According to PBE, a (11-20) slab of trigonal LiCuClBr [P3m1] (film thickness 3.9 Å) has an ionization energy of 5.08 eV.

At the PBE level, a (11-20) slab of rhombohedral PbCdSeTe [R3m] (film thickness 8.5 Å) shows an ionization energy of 4.76 eV.

According to PBEsol, cubic Eu4Cl5F3 [P-43m] (remark: doubtful: the cell and its end members may not have kept one structure) has an energy of mixing from EuF2 and EuCl2 in the Fm-3m structure of 143.9 meV/atom.

At the r²SCAN level, orthorhombic ordered Sc0.8In0.2N [Immm] shows an energy of formation of -1.74 eV/atom.

At the PBE level, a (001)-cut slab of nickel monosilicide (thickness ≈ 11 Å) shows a density of states within about 0.2 eV of the Fermi level of 0.387 states/eV per atom.

According to PBEsol, the (001) surface of Na2LiNi3O6 [P-1] (6.2 Å film) has an electron affinity of 3.35 eV.

According to HSE06@PBE, the (111) surface of K2Te [Fm-3m] (4.8 Å film) has a computed smallest direct gap of 2.748 eV.

At the PBEsol level, Sb substituting for As in rock-salt SnAs [Fm-3m] (3.7% Sb) (remark: doubtful) shows a density of states within about 0.4 eV of the Fermi level of 0.436 states/eV per atom.

At the r²SCAN level, a (10-10) slab of hexagonal WCu5 [P6_322] (film thickness 3.9 Å) shows a work function of 4.12 eV.

According to PBEsol, a neutral vacancy on the Ge sublattice (V_Ge) in argutite (germanium oxide) (O-rich limit, 24-atom supercell) (remark: doubtful) has a defect formation energy of 6.43 eV.

At the PBE level, a (100)-cut slab of tungsten phosphide (thickness ~11 Å, C replacing the outermost P atoms) shows a density of states within about 0.2 eV of the Fermi level of 0.368 states/eV per atom.

At the LDA level, tetragonal Ba2HfTaO6 [P4/mmm] shows a density of states within about 0.4 eV of the Fermi level of 0.188 states/eV per atom.

At the AM05 level, a (11-20) slab of rhombohedral Zn5SSe2Te2 [R3m] (film thickness 4.1 Å) shows an electron affinity of 2.50 eV.

According to PBE, monoclinic In2AlGaO6 [Cm] has a bulk modulus of 136 GPa.

At the PBEsol level, the (110) surface of Heusler LiPd2Ga [Fm-3m] (4.2 Å film) shows a surface energy of 1.24 J/m2.

At the PBE level, orthorhombic tin antimonide [Immm] shows a density of 6.736 g/cm³, a mean distance to the nearest neighbour of 3.092 Å and a mean distance from Sb to its 6 nearest neighbours of 3.095 Å. In the lab, SnSb (B1, Fm-3m) shows a density of 6.94 g/cm³.